Computed values

| Crystal | Symmetry | System | Theory | Remark | Result |
|---|---|---|---|---|---|
| Nb2CSSe | P3m1 | - | optB88-vdW | - | DOS near EF (about ±0.4 eV) 0.275 states/eV per atom |
| ZrAuGa (11-20) surface | P-6m2 | 8.7 Å thick film | optB88-vdW | - | work function 4.65 eV |
| Al2ZrO5 | Cmcm | - | optB86b-vdW | doubtful: it includes the strain energy of another functional's geometry | heat of formation -3.33 eV atom⁻¹ |
| Mg3ZnO4 | C2/c | neutral O vacancy (next to 4 Mg and 2 Zn), 32-atom cell, from the pure elements | HSE06 | doubtful: it includes the strain energy of another functional's geometry | E_form 5.75 eV |
| AuSb (11-20) surface | R-3m | 4.1 Å thick film | PBEsol | - | work function 4.47 eV |
| CaCuBi (110) surface | F-43m | 9.3 Å thick film | r2SCAN | - | EA 3.12 eV |
| Cd4HgSTe4 | R3m | - | HISS | - | average electron effective mass 0.10 m₀ |
| Ba3Ca | C2/m | neutral Vac_Ba center (site 1 of 3), 32-atom supercell, Ba-rich conditions | PBEsol | - | E_form 0.98 eV |
| LaAuSTe | R-3m | - | rVV10 | - | unit-cell parameter a 4.737 Å; cell length c 36.34 Å; ρ 6.991 g/cm^3; nearest-neighbor distance averaged over all atoms 2.808 Å; mean spacing of neighbouring layers 12.11 Å |
| CsScS2 | R3m | (11-20) surface, 13.4 Å film | HSE06 | - | EA 1.41 eV |
| Mg4YPt2 (001) surface | P42/mnm | 11.1 Å thick film | r2SCAN+D3(BJ)-ATM | - | computed band-gap energy 0.00 eV |
| Ca3SnSe4 (110) surface | P4/mmm | 5.9 Å thick film | SCAN+rVV10 | doubtful: it includes the strain energy of another functional's geometry | specific surface energy 0.44 J/m^2 |
| MnPd5Si | P4/mmm | - | r2SCAN | - | unit-cell parameter a 3.929 Å; cell length c 6.810 Å |
| VW2CN2 | P-6m2 | - | TASK | - | DOS near EF (about ±0.4 eV) 0.348 states/eV per atom |
| CaCdPH | P63mc | neutral H vacancy, 32-atom cell | r2SCAN | - | total spin moment ms of the cell 1 μ_B; maximum local spin moment 0.113 μ_B |
| W4Cr5 | I4/mmm | - | TM | - | DOS near EF (about ±0.4 eV) 0.702 states/eV per atom |
| Ba3Au4Cu2 | C2/m | (010) surface, 4.6 Å film | PBEsol | - | specific surface energy 0.81 J/m^2 |
| In5GaAs5Sb | Cm | S_As center (site 1 of 5), sublattice concentration 1/15 | optB88-vdW | doubtful: it includes the strain energy of another functional's geometry | ΔE_sub -0.50 eV |
| CoSn2 | - | thin (100)-oriented layer, about 13 Å thick, with zirconium in place of the outermost tin | PBEsol | - | DOS near EF (about ±0.2 eV) 0.718 states/eV per atom |
| Sr2TiGaO6 | Fm-3m | neutral Vac_O center, 30 atoms per supercell, pure elements as reference | HSE06 | doubtful: it includes the strain energy of another functional's geometry | E_form -2.01 eV |
| InBiSe2 (11-20) surface | R3m | 4.2 Å thick film | PBEsol | - | EA 3.45 eV |
| Pd5AuBi2 | I4/mmm | - | r2SCAN | doubtful | DOS near EF (about ±0.4 eV) 0.703 states/eV per atom |
| Fe3PtNi8 | P2/m | neutral Vac_Ni center (site 1 of 5), 24 atoms per supercell, pure elements as reference | r2SCAN | - | E_form 1.78 eV |
| Sr12AgPt3 | R-3 | - | SG4 | - | DOS near EF (about ±0.4 eV) 0.726 states/eV per atom |
| Gd5Sb3 | P63/mcm | neutral H interstitial, 32-atom cell | r2SCAN | - | DOS near EF (about ±0.4 eV) 0.651 states/eV per atom; spin polarisation of the electronic states near the Fermi level 4.89 %; total spin moment ms of the cell 154.6 μ_B; maximum local spin moment 7.716 μ_B |
| YRhPO (100) surface | P4/nmm | 5.9 Å thick film | MACE-MPA-0 (machine-learned potential) | - | specific surface energy 1.12 J/m^2 |
| matlockite-type BaFI | P4/nmm | - | r2SCAN | - | computed largest Eg near the Fermi energy 4.508 eV; computed occupied-unoccupied gap 4.508 eV |
| TaNi7As2 (100) surface | I4/mmm | 5.5 Å thick film | MACE-MPA-0 (machine-learned potential) | - | specific surface energy 1.65 J/m^2 |
| Y8BiTe4Se3 | R-3m | neutral Se_i center, 32 atoms per supercell, pure elements as reference | BEEF-vdW | doubtful: it includes the strain energy of another functional's geometry | E_form 0.98 eV |
| Li2MoOF5 | Cm | - | r2SCAN+D3(BJ)-ATM | - | maximum local spin moment 0.537 μ_B |
| ScPoBr | Pmmn | 2D sheet, 1-layer slab | LDA | - | EA 4.79 eV |
| Fe2IrRh6 (001) surface | C2/m | 12.9 Å thick film | r2SCAN | - | nearest-neighbor distance averaged over all atoms 2.622 Å; film thickness (nucleus to nucleus) 10.90 Å; separation of the closest pair of atoms 2.584 Å |